[r²SCAN] TaZn3Ga3 in R-3m: interband imaginary permittivity ε″ at 0.5 eV = 37, interband imaginary permittivity ε″ at 0.75 eV = 34, interband imaginary permittivity ε″ at 1 eV = 18, interband imaginary permittivity ε″ at 1.25 eV = 11, interband imaginary permittivity ε″ at 1.5 eV = 11, interband imaginary permittivity ε″ at 2 eV = 12
[r2SCAN+rVV10] GaF3·3H2O in R3m, no. 160: electron density-of-states effective mass = 0.52 m_0, effective conduction band density of states (300 K) = 9.5e+18 per cm³, spacing of the two lowest CBs = 4.58 eV, m_h* = 6.0 m_0, m_dh* = 17 m_0, 300 K effective density of valence-band states N_V = 1.7e+21 per cm³
[r²SCAN] Ba2RuO5 (barium ruthenium oxide) in I4mm, no. 107: dE_g/dP = -7.9 meV/GPa, theoretical band gap volume deformation potential = 0.42 eV, theoretical change in the smallest direct energy gap per unit volumetric strain = -0.02 eV, bulk modulus (K) = 53.2 GPa
[r²SCAN] VW2Si6 (vanadium tungsten silicide) in C222, no. 21: hyperbolic spectral bandwidth Δ(ħω) = 0.16 eV, ⟨ε_2^inter⟩ (800–2500 nm) = 8.9